Computed values

Crystal  System  Method  Remark  Mean metal–OH distance for OH bonded to 2 metal atoms at the positive polar face [Å]  Average Bader charge of OH coordinated to 2 cations on the positively polarized surface [e]  Mean metal–OH distance for OH bonded to 3 metal atoms at the positive polar face [Å]  Average Bader charge of OH coordinated to 3 cations on the positively polarized surface [e]  avg. H2O–cation bond length (H2O bound to 1 cation, positive polar face) [Å]  ⟨q_Bader⟩ for H2O coordinated by 1 cation on the positive polar face [e]
unsupported 5-cation-layer (111) slab cleaved from ferroelectric o-HfO2 (Pca21)  P ∥ c, 3 H2O(ads) per face, 45 Å² cell  r2SCAN+rVV10  not checked against measurements  2.14  -0.69  2.32  -0.71  2.32  -0.01